Calculated properties

We ran PBEsol+DMFT on Cs$_{2}$KTiF$_{6}$ [Fm$\bar{3}$m] (-0.75% isotropic strain within the (111) plane) and found that its largest long-lived d-shell local moment in the paramagnetic state is 0.983 μ_B and its largest equal-time local magnetic moment of any d shell is 1.211 μ_B.